DFT results

The (11-20) surface of CsNaF2 [R-3m] (9.5 Å film) was studied in vdW-DF-cx, where its valence band maximum below the vacuum level equals 5.5 eV. Within DFT-PBE, Au3Bi [Pmmn] is found to have a DOS near EF (about ±0.2 eV) of 0.441 states/eV per atom. The (100) surface of LiFeAs [P4/nmm] (3.7 Å film) was studied in SevenNet-l3i5 (machine-learned potential), where its E_surf equals 1.0 J/m^2. C54 titanium digermanide(001) surface [Fddd] (8.7 Å thick layer) was studied in PET-OMat-S (machine-learned potential), where its E_surf equals 1.3 J/m^2. The (010) surface of WTa2 [Fmmm] (11.5 Å film) was studied in DFT-PBEsol, where its work function Φ equals 4.9 eV. MoAl5(10-10) surface [P6322] (4.3 Å thick layer) was studied in DFT-PBE, where its E_surf equals 1.8 J/m^2. The (100) surface of Mo2CoS4 [C2/m] (11.0 Å film) was studied in DFT-PBE, where its work function Φ equals 3.8 eV. Within DFT-PBE, zinc-blende beryllium selenide is found to have a static relative permittivity of 8. Na3PN2O6(010) surface [Imm2] (5.2 Å thick layer) was studied in DFT-PBEsol, where its CBM depth below vacuum equals 2.7 eV. Within DFT (LDA), the (110) surface of MgHf2N3I [P4/mmm] (6.7 Å film) is found to have a CBM depth below vacuum of 4.6 eV. Within DFT-PBE, Nb3Te4 [P63/m] is found to have a DOS near EF (about ±0.4 eV) of 0.434 states/eV per atom. Within DFT-HSE06, GST-225(010) surface [Cm] (6.1 Å thick layer) is found to have a theoretical minimum direct band gap of 0.990 eV. When bulk Ge2Sb2Te5 (hexagonal, P-3m1) is measured, the optical gap is 0.5 eV. Within DFT-PBE, a Ge-for-In substitution (Ge(In)) in indium bismuthide [P4/nmm] (doped with 25% germanium) is found to have a DOS near EF (about ±0.4 eV) of 0.395 states/eV per atom. GaAlO3(11-20) surface [R3c] (9.8 Å thick layer) was studied in MACE-MPA-0 (machine-learned potential), where its E_surf equals 1.6 J/m^2. CoCu(11-20) surface [P-6m2] (8.6 Å thick layer) was studied in DFT (LDA), where its E_surf equals 2.9 J/m^2. Within DFT-PBEsol, a neutral P-site vacancy (V(P)) in In4PAsSb2 [R3m] (32-atom supercell, referenced to the pure elements) is found to have a ΔEf of 1.6 eV. Al6P5As [Pmm2] was studied in DFT (LDA), where its theoretical band gap equals 1.2 eV. EuSnN2 [P3m1] was studied in DFT-PBE (remark: doubtful), where its DOS near EF (about ±0.2 eV) equals 1.083 states/eV per atom and its spin polarisation of the electronic states near the Fermi level equals 88.96 %. TaMoS4 [P-6m2] (at a (0001) biaxial strain of -1%) was studied in LDA+SOC (remark: doubtful), where its DOS near EF (about ±0.4 eV) equals 0.327 states/eV per atom. Within DFT-PBE, C49 titanium disilicide [Cmcm] is found to have a DOS near EF (about ±0.2 eV) of 0.256 states/eV per atom. A sheet of Si2AsP [Cm] (2 layers) was studied in HSE06@PBE (remark: doubtful), where its CBM depth below vacuum equals 3.8 eV. Within DFT (LDA), an As-for-P substitution (As(P)) in LaFe4P12 [Im-3] (substitution level 1/24) (remark: doubtful) is found to have a DOS near EF (about ±0.4 eV) of 0.302 states/eV per atom. A free-standing 2D crystal of Ta3CrTe7Se was studied in DFT (LDA), where its formation energy from the elements equals -0.3 eV atom⁻¹. Within DFT-r2SCAN, Ag2Cu2Al(11-20) surface [R3m] (5.6 Å thick layer) (remark: doubtful: it includes the strain energy of another functional's geometry) is found to have an E_surf of 1.1 J/m^2. Within DFT-PBE, a neutral S-site vacancy (V(S)) (site 2 of 3) in Hf2S3Te [P3m1] (cell size N_atoms = 24) is found to have a DOS near EF (about ±0.4 eV) of 0.342 states/eV per atom. Within DFT-PBE, a Cu-for-Zn substitution (Cu(Zn)) (next to 2 Se and 2 Te) in Zn4SSeTe2 [Amm2] (doped with 12.5% copper) is found to have a lattice parameter a of 4.148 Å, a unit cell dimension b of 8.196 Å, a lattice parameter c of 11.83 Å, a ⟨dNN⟩ (dopant site, 4-fold coordination) of 2.495 Å and a ΔV_atom/V_atom of -1.772 %. GaAlN2 [P3m1] was studied in DFT-r2SCAN, where its lattice parameter a equals 3.147 Å and its lattice parameter c equals 20.36 Å. A neutral Al-site vacancy (V(Al)) in AlBNAs [P1] (cell size N_atoms = 36) was studied in DFT-PBEsol, where its mean outward relaxation of the nearest neighbours around the defect equals 0.081 Å and its largest displacement magnitude among host-lattice atoms equals 1.372 Å. N substituting for O (site 4 of 4) in ZnSiO3 [Imm2] (5.56% N) was studied in DFT-r2SCAN, where its net spin magnetisation per cell equals 1 μB and its maximum local spin moment equals 0.535 μB. Bi substituting for S in NbMoSe2S2 [P-6m2] (12.5% Bi) was studied in PBE+D3(BJ), where its lattice parameter a equals 3.303 Å, its lattice parameter c equals 12.46 Å, its ⟨dNN⟩ (dopant site, 3-fold coordination) equals 2.869 Å and its ΔV_atom/V_atom equals 2.347 %. Within DFT-PBE, a free-standing 2D crystal of WZrS3Te is found to have a DOS near EF (about ±0.4 eV) of 0.546 states/eV per atom. SnPbSi4Ge6 [C2] was studied in PET-OMat-S (machine-learned potential), where its bulk elastic modulus equals 57 GPa.